Simulation summary

## tetragonal rutile tin dioxide, N_{O}–N_{O}, charge 0, spin 1, about C2h symmetry, nucleus: Sn with 5 O at 2.03 to 2.08 Å and 1 N at 2.10 Å, 2.1 Å from the atom with the most spin, mean of 2 alike
DD-PBE0 on HSE06 geometries results
remark: the isotropic part lacks core polarization
isotropic component of the tin-119 hyperfine tensor: 153 MHz
¹¹⁹Sn dipolar hyperfine coupling T (A∥ = a_iso + 2T): 4.41 MHz